{"formula": "iridium diboride (IrB2)", "sg": "Pmmn, No. 59", "case": "at 5 GPa", "xc": "DFT (r2SCAN)", "density of states within about 0.2 eV of the Fermi level [states/eV per atom]": 0.258}
{"formula": "HfTaRu2O8", "sg": "C2/m, No. 12", "xc": "DFT (r2SCAN)", "density of states within about 0.4 eV of the Fermi level [states/eV per atom]": 0.344, "spin polarisation near the Fermi level [%]": -88.40, "largest spin moment on one atom [μB]": 1.165}
{"formula": "CoPt4Ni3Si4", "sg": "Pm, No. 6", "case": "-1.5% biaxial strain in the (001) plane", "xc": "DFT (r2SCAN)", "volume [Å³ per atom]": 12.5}
{"formula": "La2WO6", "sg": "Pmn2_1, No. 31", "xc": "optB88-vdW", "mean electron mass [electron masses]": 1.46}
{"formula": "FeCo7", "sg": "P-6m2, No. 187", "xc": "DFT-PBEsol", "density of states within about 0.2 eV of the Fermi level [states/eV per atom]": 0.950, "spin polarisation near the Fermi level [%]": -57.32, "shear modulus (Hill average) [GPa]": 105.1, "Young's modulus (Hill average) [GPa]": 274.5, "elastic constant C11 [GPa]": 389.3, "elastic constant C12 [GPa]": 202.2}
{"formula": "VTiTaGe3", "sg": "Imm2, No. 44", "xc": "rev-vdW-DF2", "density of states within about 0.2 eV of the Fermi level [states/eV per atom]": 0.833}
{"formula": "carborundum (SiC)", "sg": "P3m1, No. 156", "case": "+2% uniaxial strain along [1-100]", "xc": "PBEsol+D3(BJ)", "hole mass (harmonic mean over directions) [m_e]": 0.559, "measured": "unstrained SiC (6H, P63mc): hole mass = 1 m_e"}
{"formula": "Hf4ZrTi3O4", "sg": "Cm, No. 8", "case": "-0.8% biaxial strain in the (010) plane", "xc": "DFT-PBEsol", "volume [Å³ per atom]": 13.8}
{"formula": "Fe6Ga2N", "sg": "Fm-3m", "xc": "DFT-PBEsol", "remark": "doubtful: the cell is unstable against strain in DFT", "bulk modulus [GPa]": 234}
{"formula": "carbonyl sulphide (COS)", "sg": "R3m, No. 160", "case": "at 1 GPa", "xc": "HSE06+D3", "change in volume [%]": -12.77}
{"formula": "LiSbSe2", "sg": "R-3m", "xc": "DFT-PBEsol", "remark": "without LO-TO splitting", "top optical phonon [cm⁻¹]": 246}
{"formula": "InGeSb", "sg": "Cm, No. 8", "case": "on the lattice of InSnSb", "xc": "hybrid DFT (HSE06)", "density of states within about 0.4 eV of the Fermi level [states/eV per atom]": 0.413}